We ran DFT-PBEsol on SrCoPdO6 (space group P-31m) (+2% uniaxial strain along [0001], other dimensions held) and found that its maximum site-projected spin moment is 1.135 μ_B and its uniaxial stress (+ tensile, − compressive) is 2.229 GPa.